Task: estimate the DFT-r2SCAN result for D513 Ni2Al3(11-20) with one adsorbed Cl atom per cell (surface cell area 135 Å²) (remark: not checked against measurements).
Answer: share of surface-reflected electrons that conserve k∥ 0.79 and electron interband reflection coefficient 0.26

Task: estimate the DFT-r2SCAN result for L12 Al3Li(111) under a thin melt-quenched Al2O3 layer (50 atoms/nm² layer, averaged over 2 samples, 111 Å² surface cell) (remark: not checked against measurements; a learned potential made the layer).
Answer: share of surface-reflected electrons that conserve k∥ 0.32 and electron interband reflection coefficient 0.53

Q: What does DFT-r2SCAN give for face-centred cubic copper (100) with a thin melt-quenched TiN cap layer (45 atoms/nm² layer, averaged over 2 samples, 102 Å² surface cell) (remark: not checked against measurements; a learned potential made the layer; so thin a layer can crystallize, which makes the result depend on the cell)?
A: The share of surface-reflected electrons that conserve k∥ is 0.19 and the electron interband reflection coefficient is 0.00.

Q: What does DFT-r2SCAN give for Mo/Si-terminated A15 Mo3Si(100) with 8.4 O atoms per nm², deposited at random and annealed (arithmetic mean, n = 2 samples, simulation cell 95 Å² in area) (remark: not checked against measurements)?
A: The share of surface-reflected electrons that conserve k∥ is 0.48 and the electron interband reflection coefficient is 0.58.

Task: estimate the DFT-r2SCAN result for Pnma Rh2Si(010) roughened by a half-monolayer strip of its own atoms between two straight steps (terrace width of about 14.7 Å, 161 Å² surface unit cell) (remark: not checked against measurements).
Answer: share of surface-reflected electrons that conserve k∥ 0.49 and electron interband reflection coefficient 0.52

Task: estimate the DFT-r2SCAN result for O-covered OsAl(110) (CsCl structure type), 7.9 O atoms nm⁻², random deposition followed by annealing (arithmetic mean, n = 2 samples, simulation cell 102 Å² in area) (remark: not checked against measurements; the bare face reconstructs in this cell).
Answer: share of surface-reflected electrons that conserve k∥ 0.61 and electron interband reflection coefficient 0.37

Task: estimate the DFT-r2SCAN result for fcc Ir(100) roughened by a half-monolayer strip of its own atoms between two straight steps (terrace width of about 13.6 Å, 74 Å² surface unit cell) (remark: not checked against measurements).
Answer: share of surface-reflected electrons that conserve k∥ 0.38 and electron interband reflection coefficient 0.32

Q: What does DFT-r2SCAN give for face-centred cubic rhodium (100) with a thin melt-quenched SiC cap layer (43 atoms/nm² layer, averaged over 2 samples, 116 Å² surface cell) (remark: not checked against measurements; a learned potential made the layer)?
A: The share of surface-reflected electrons that conserve k∥ is 0.62 and the electron interband reflection coefficient is 0.33.

Task: estimate the DFT-r2SCAN result for Al-terminated CsCl-type NiAl(100) with 7.6 H atoms per nm², deposited at random and annealed (arithmetic mean, n = 2 samples, simulation cell 131 Å² in area) (remark: not checked against measurements).
Answer: share of surface-reflected electrons that conserve k∥ 0.41 and electron interband reflection coefficient 0.05

Task: estimate the DFT-r2SCAN result for fcc Cu(111) with 0.25 ML of Cu adatoms on random lattice sites (arithmetic mean, n = 2 samples, simulation cell 89 Å² in area) (remark: not checked against measurements).
Answer: share of surface-reflected electrons that conserve k∥ 0.51 and electron interband reflection coefficient 0.00

Task: estimate the DFT-r2SCAN result for bcc Mo(211) with one adsorbed H atom per cell (146 Å² surface cell) (remark: not checked against measurements).
Answer: share of surface-reflected electrons that conserve k∥ 0.89 and electron interband reflection coefficient 0.20

Task: estimate the DFT-r2SCAN result for face-centred cubic iridium (111) with a thin melt-quenched SiC cap layer (45 atoms/nm² layer, averaged over 2 samples, 102 Å² surface cell) (remark: not checked against measurements; a learned potential made the layer).
Answer: share of surface-reflected electrons that conserve k∥ 0.52 and electron interband reflection coefficient 0.45

Q: What does DFT-r2SCAN give for Si-terminated fluorite CoSi2(111) under a thin melt-quenched Ta layer (adlayer density 26 atoms/nm², ensemble average of 2 samples, crystal truncated with its outer layer 0.77 Å above the (Co) layer directly beneath, 2D cell area 147 Å²) (remark: not checked against measurements; a learned potential made the layer; so thin a layer can crystallize, which makes the result depend on the cell)?
A: The share of surface-reflected electrons that conserve k∥ is 0.38 and the electron interband reflection coefficient is 0.52.

Q: What does DFT-r2SCAN give for Mo(100) (A2, bcc) with a thin melt-quenched Si3N4 cap (48 atoms/nm² layer, averaged over 2 samples, 159 Å² surface cell) (remark: not checked against measurements; a learned potential made the layer; the bare face reconstructs in this cell)?
A: The share of surface-reflected electrons that conserve k∥ is 0.42 and the electron interband reflection coefficient is 0.41.

Task: estimate the DFT-r2SCAN result for C1-structure CoSi2(111) with Si termination and one F adatom per simulation cell (as-cut spacing of 0.77 Å from the top layer to the (Co) layer below, A = 147 Å² per surface cell) (remark: not checked against measurements).
Answer: share of surface-reflected electrons that conserve k∥ 0.81 and electron interband reflection coefficient 0.52

Task: estimate the DFT-r2SCAN result for hcp Ru(0001) with one adsorbed Ru atom per cell (surface cell area 101 Å²) (remark: not checked against measurements).
Answer: share of surface-reflected electrons that conserve k∥ 0.61 and electron interband reflection coefficient 0.34

Task: estimate the DFT-r2SCAN result for Si-terminated C54 TiSi2(010) with a flat, clean surface (cut with its top layer 0.72 Å above the next (Ti) layer, 163 Å² surface cell, with a the shortest axis and c the longest) (remark: not checked against measurements; the bare face reconstructs in this cell).
Answer: share of surface-reflected electrons that conserve k∥ 0.76 and electron interband reflection coefficient 0.37

Task: estimate the DFT-r2SCAN result for CsCl-type RuAl(110) under a thin melt-quenched SiO2 layer deposited with about 4 extra O atoms per nm² (43 atoms/nm² layer, averaged over 2 samples, 101 Å² surface cell) (remark: not checked against measurements; a learned potential made the layer).
Answer: share of surface-reflected electrons that conserve k∥ 0.47 and electron interband reflection coefficient 0.47

Task: estimate the DFT-r2SCAN result for D022 Al3Ti(112) under a thin melt-quenched SiO2 layer (layer of 38 atoms per nm², mean of 2 samples, 110 Å² surface cell) (remark: not checked against measurements; a learned potential made the layer).
Answer: share of surface-reflected electrons that conserve k∥ 0.32 and electron interband reflection coefficient 0.37

Task: estimate the DFT-r2SCAN result for melt-quenched TaN thin film on CsCl-type RhAl(110) (44 atoms/nm² layer, averaged over 2 samples, 100 Å² surface cell) (remark: not checked against measurements; a learned potential made the layer; a wider cell would probably scatter more).
Answer: share of surface-reflected electrons that conserve k∥ 0.62 and electron interband reflection coefficient 0.24

Q: What does DFT-r2SCAN give for O/W(110) (bcc) with one O adatom per cell (surface cell area 114 Å²) (remark: not checked against measurements)?
A: The share of surface-reflected electrons that conserve k∥ is 0.81 and the electron interband reflection coefficient is 0.14.

Q: What does DFT-r2SCAN give for the silicon-terminated MnP-type NiSi(001) surface after adsorption of one carbon atom per cell (as-cut spacing of 0.59 Å from the top layer to the (Ni) layer below, A = 103 Å² per surface cell) (remark: not checked against measurements; the bare face reconstructs in this cell)?
A: The share of surface-reflected electrons that conserve k∥ is 0.45 and the electron interband reflection coefficient is 0.44.

Q: What does DFT-r2SCAN give for CsCl-type IrAl(110) with a flat, clean surface (101 Å² surface cell) (remark: not checked against measurements)?
A: The share of surface-reflected electrons that conserve k∥ is 1 and the electron interband reflection coefficient is 0.01.

Task: estimate the DFT-r2SCAN result for O-covered ScAl(110) (CsCl structure type), 16.3 O atoms nm⁻², random deposition followed by annealing (arithmetic mean, n = 2 samples, simulation cell 128 Å² in area) (remark: not checked against measurements; the bare face reconstructs in this cell).
Answer: share of surface-reflected electrons that conserve k∥ 0.68 and electron interband reflection coefficient 0.19

Q: What does DFT-r2SCAN give for D019 Al3Y(0001) roughened by a half-monolayer strip of its own atoms between two straight steps (terrace width of about 10.9 Å, 137 Å² surface unit cell) (remark: not checked against measurements)?
A: The share of surface-reflected electrons that conserve k∥ is 0.50 and the electron interband reflection coefficient is 0.31.

Q: What does DFT-r2SCAN give for a thin melt-quenched Ta film on CsCl-structured IrAl(110) (26 atoms/nm² layer, averaged over 2 samples, 101 Å² surface cell) (remark: not checked against measurements; a learned potential made the layer; so thin a layer can crystallize, which makes the result depend on the cell; a wider cell would probably scatter more)?
A: The share of surface-reflected electrons that conserve k∥ is 0.81 and the electron interband reflection coefficient is 0.09.

Q: What does DFT-r2SCAN give for Al-terminated θ-CuAl2(110) with one adsorbed F atom per cell (cut with its top layer 1.35 Å above the next (Al) layer, termination variant 1, 163 Å² surface cell) (remark: not checked against measurements)?
A: The share of surface-reflected electrons that conserve k∥ is 0.87 and the electron interband reflection coefficient is 0.22.

Task: estimate the DFT-r2SCAN result for D022 Al3Ti(112) roughened by a half-monolayer strip of its own atoms between two straight steps (terrace width of about 10.8 Å, 110 Å² surface unit cell) (remark: not checked against measurements).
Answer: share of surface-reflected electrons that conserve k∥ 0.32 and electron interband reflection coefficient 0.32

Task: estimate the DFT-r2SCAN result for CsCl-type RhAl(110) under a thin melt-quenched SiO2 layer deposited with about 4 extra O atoms per nm² (43 atoms/nm² layer, averaged over 2 samples, 100 Å² surface cell) (remark: not checked against measurements; a learned potential made the layer; a wider cell would probably scatter more).
Answer: share of surface-reflected electrons that conserve k∥ 0.81 and electron interband reflection coefficient 0.15

Q: What does DFT-r2SCAN give for MnP-type PtSi(010) with 8.2 O atoms per nm², deposited at random and annealed (mean of 2 samples, 134 Å² surface cell) (remark: not checked against measurements)?
A: The share of surface-reflected electrons that conserve k∥ is 0.52 and the electron interband reflection coefficient is 0.45.

Task: estimate the DFT-r2SCAN result for Al-terminated CsCl-type NiAl(100) under a thin melt-quenched Al2O3 layer (50 atoms/nm² layer, averaged over 2 samples, 131 Å² surface cell) (remark: not checked against measurements; a learned potential made the layer).
Answer: share of surface-reflected electrons that conserve k∥ 0.35 and electron interband reflection coefficient 0.11

Q: What does DFT-r2SCAN give for CsCl-type RhAl(110) roughened by 0.25 monolayer of its own atoms on random lattice sites (mean of 2 samples, 100 Å² surface cell) (remark: not checked against measurements; a wider cell would probably scatter more)?
A: The share of surface-reflected electrons that conserve k∥ is 0.65 and the electron interband reflection coefficient is 0.27.